First-principles data

Formula & Case & Theory & Remark & Result \\
\hline
H_i near the a-HfO$_2$/a-SiO$_2$ interface & z = 0.5 Å into a-SiO$_2$ (z = 0 at interface 2), nearest bonded atoms 1 O at q = +1 and 1 Si at q = -1 & DFT-HSE06 & one site in one model; this method missed its lab check & thermodynamic transition level ε(+1/-1) relative to the valence band maximum of amorphous HfO$_2$ 4.07 eV; depth of the (+1/-1) defect level below the conduction band edge of amorphous HfO$_2$ 1.49 eV; thermodynamic transition level ε(+1/-1) relative to the valence band maximum of amorphous SiO$_2$ 4.54 eV; depth of the (+1/-1) defect level below the conduction band edge of amorphous SiO$_2$ 2.93 eV \\
H_i near the a-HfO$_2$/a-Al$_2$O$_3$ interface & z = 0.8 Å into a-Al$_2$O$_3$ (z = 0 at interface 2), nearest bonded atoms 1 O at q = +1 and 2 Hf at q = -1 & TASK & one site in one model; not converged with the cell's size; its depth differs with its charge; the same calculation in HSE06 missed its lab check & thermodynamic transition level ε(+1/-1) relative to the valence band maximum of amorphous HfO$_2$ 2.91 eV \\